Computed values

Within r²SCAN, a (100) slab of Mg2Ge3O8 in C2/m (film thickness 4.9 Å) is found to have an average nearest-neighbor distance ⟨dNN⟩ of 1.877 Å, a height difference between the highest and lowest nuclei in the film of 3.211 Å and a minimum distance between any two atoms of 1.869 Å. A (11-20) slab of AuCuSnBi in P3m1 (film thickness 8.9 Å) was studied in GGA-PBE, where its average nearest-neighbor distance ⟨dNN⟩ equals 2.698 Å, its height difference between the highest and lowest nuclei in the film equals 6.846 Å and its minimum distance between any two atoms equals 2.650 Å. A (110) slab of VWSi4 in C2/m (film thickness 5.9 Å) was studied in GGA-PBE, where its average nearest-neighbor distance ⟨dNN⟩ equals 2.510 Å, its height difference between the highest and lowest nuclei in the film equals 4.676 Å and its minimum distance between any two atoms equals 2.485 Å. A sheet of SnGe4S7Se3 was studied in GGA-PBEsol, where its average nearest-neighbor distance ⟨dNN⟩ equals 2.441 Å, its geometric thickness (center to center of the outermost atoms) equals 3.100 Å, its lattice constant a equals 3.503 Å, its lattice constant b equals 30.29 Å, its average distance from Sn to its 6 nearest neighbors equals 2.545 Å and its average distance from Ge to its 6 nearest neighbors equals 2.467 Å. Within GGA-PBEsol, a (11-20) slab of SrLa in P-6m2 (film thickness 11.6 Å) is found to have an average nearest-neighbor distance ⟨dNN⟩ of 3.517 Å, a height difference between the highest and lowest nuclei in the film of 10.48 Å and a minimum distance between any two atoms of 3.193 Å. A (11-20) slab of YNbN2S in P-6m2 (film thickness 7.3 Å) was studied in GGA-PBEsol, where its average nearest-neighbor distance ⟨dNN⟩ equals 2.119 Å, its height difference between the highest and lowest nuclei in the film equals 8.091 Å and its minimum distance between any two atoms equals 1.840 Å. Within rev-vdW-DF2, a sheet of CrTaSe4 in Pmn21 (1 layer) is found to have an average nearest-neighbor distance ⟨dNN⟩ of 2.519 Å, a geometric thickness (center to center of the outermost atoms) of 3.218 Å, a lattice constant a of 3.487 Å and a lattice constant b of 5.953 Å. Within GGA-PBE, the (100) surface of TaIrSi2 in Pmn21 (4.1 Å film) is found to have an average nearest-neighbor distance ⟨dNN⟩ of 2.478 Å, a height difference between the highest and lowest nuclei in the film of 2.608 Å and a minimum distance between any two atoms of 2.416 Å.